DFT-PBEsol run on orthorhombic CrV5(1 0 0) surface in No. 65, 8.3 Å thick layer finished: work function = 4.86 eV
N12 run on rhombohedral AlCu2Ni(11-20) surface in No. 160, 7.9 Å thick layer finished: work function = 3.95 eV
r2SCAN+SOC run on hexagonal Mo3TaC2N2(11-20) surface in No. 187, 7.2 Å thick layer finished: work function = 3.99 eV
DFT-HSE06 run on HfRuPtSi2 in I-4m2, (100) surface, 5.9 Å film finished: work function = 4.70 eV
DFT-r2SCAN run on Ir3Sn4, (10-11) film, about 7 Å thick, with Si for the outermost Sn finished: work function = 5.00 eV
MS0 run on monoclinic ordered NiSe1.5S0.5 in No. 12, sheet, 2-layer finished: work function = 5.03 eV
N12 run on tetragonal VTa2Si2(1 0 0) surface in No. 127, 12.9 Å thick layer finished: work function = 4.18 eV
DFT-r2SCAN run on FeCo4Ge, (100) film, about 15 Å thick (on the ordered crystal's own axes) finished: work function = 4.36 eV